Simulation summary

When tetragonal Fe1 Mn4 Ni4 Pt1 (110) (P4/m, tetragonal) (4.7 Å slab) is calculated with PBEsol+SOC, the near-Fermi-level density of states (DOS, window half-width ≈ 0.2 eV) is 0.611 states/eV per atom, the highest spin magnetic moment among all atomic sites is 3.878 μB and the largest magnitude of the atomic orbital moment μ_L is 0.052 μB.

We ran rev-vdW-DF2 on a neutral Se-on-Sn antisite defect (site 2 of 2) in monoclinic Pt1 Se8 Sn2 Ti1 (P2/m, monoclinic) (24-site supercell) and found that its near-Fermi-level density of states (DOS, window half-width ≈ 0.4 eV) is 0.239 states/eV per atom.

We ran DFT-LDA on trigonal Ag1 Bi2 Ni1 (P3̄m1, trigonal) (remark: without LO-TO splitting) and found that its ω_max(Γ) is 184 1/cm.

We ran HSE06 hybrid DFT on orthorhombic P2 Sn1 Sr2 (Cmc2₁, orthorhombic) and found that its mean atomic volume is 27.6 Å3/atom.

We ran r2SCAN meta-GGA on Nb substituting for W in Sc2WRh9 (P4/mmm) (1 in 4) and found that its near-Fermi-level density of states (DOS, window half-width ≈ 0.4 eV) is 0.821 states/eV per atom.

When Br substituting for Te in Sc6OsTe2 (P-62m) (1 in 6) is calculated with PET-OMat-S (machine-learned potential), the substitutional energy is 1.01 eV.

We ran r²SCAN+D3(BJ)-ATM on tetragonal As1 Cu4 La1 P2 (P4/nmm, tetragonal) and found that its near-Fermi-level density of states (DOS, window half-width ≈ 0.4 eV) is 0.168 states/eV per atom.

We ran r2SCAN meta-GGA on neutral H in an interstitial position in rhombohedral Al1 In2 N5 Sc2 (R3̄m, rhombohedral) (40-site supercell) and found that its calculated maximum bandgap in the neighbourhood of the Fermi energy is 1.855 eV and its calculated ε(lowest unoccupied) − ε(highest occupied) is 0.000 eV.

When the neutral Hf self-interstitial in rhombohedral Hf1 O3 Sr1 (R3̄, rhombohedral) (30-atom cell, chemical potentials of the pure elements) is calculated with DFT (PBEsol) (remark: doubtful: two programs disagree under PBEsol), the E_form is 3.36 eV.

When Ag replacing Sn (7-fold site) in cubic Ru3 Sn7 (Im3̄m, cubic) (substituted fraction x = 1/28) is calculated with r2SCAN meta-GGA, the lattice parameter along the a axis is 9.390 Å, the mean dopant–neighbour distance over the 7 closest atoms is 2.913 Å and the relative change in volume per atom is -0.464 %.

When monoclinic S2 Se3 Si1 Y6 (C2/m, monoclinic) is calculated with N12, the near-Fermi-level density of states (DOS, window half-width ≈ 0.4 eV) is 0.383 states/eV per atom.

We ran r2SCAN meta-GGA on orthorhombic As1 Fe2 N1 Sr1 (100) (Cmcm, orthorhombic) (7.7 Å slab) (remark: doubtful) and found that its workfunction is 3.49 eV.